At the LAK level, Ti4Si3Ge (space group P2/m) shows an average DOS within approximately ±0.2 eV of the Fermi level of 0.465 states/eV per atom. At the r²SCAN level, PdCuAuBi intermetallic (space group F-43m) (at 5 GPa) shows an average DOS within approximately ±0.2 eV of the Fermi level of 0.263 states/eV per atom and a mean Fermi speed of 8.668 10⁵ m/s.